[DFT (PBEsol)] rhombohedral Cs3Ag3Sb2 (R-3m): elastic modulus C13 = 12.65 GPa, elastic modulus C33 = 34.49 GPa, elastic modulus C44 = 8.20 GPa, ν_VRH = 0.329, polycrystalline P-wave velocity = 2.202 km s⁻¹, polycrystalline transverse sound velocity = 1.111 km s⁻¹
[HSE06 hybrid DFT] tetragonal SrHfPd2Al (I-4m2): electronic density of states near the Fermi level (within about 0.2 eV) = 0.726 states/eV per atom
[SCAN+rVV10] trigonal RbGeAs (P3m1): formation energy from the elements = -0.34 eV atom⁻¹
[HSE06 hybrid DFT] tetragonal SrAl2S4 (I422), +0.8% biaxial strain in the (110) plane: lowest zone-center optical phonon frequency (negative if imaginary) = 60.65 cm-1
[r2SCAN+D3(BJ)] orthorhombic Ba2Bi3 (Immm), +2% biaxial strain in the (001) plane, other dimensions held: electronic density of states near the Fermi level (within about 0.2 eV) = 0.456 states/eV per atom, E(ε) − E(0) = 8.576 meV per atom, mean biaxial stress (tension positive) = 1.713 GPa
[DFT-LDA] TlLiMg3O4 (Cm) (remark: doubtful: it includes the strain energy of another functional's geometry): formation energy from the elements = -2.38 eV atom⁻¹
[HSE06 hybrid DFT] Ni5SiAs (P4/mmm), +0.5% uniaxial strain along [001]: atomic volume = 11.5 Å3/atom
[HSE06 hybrid DFT] orthorhombic RhPtAl2 (Cmmm): lowest zone-center optical phonon frequency (negative if imaginary) = 26.58 cm-1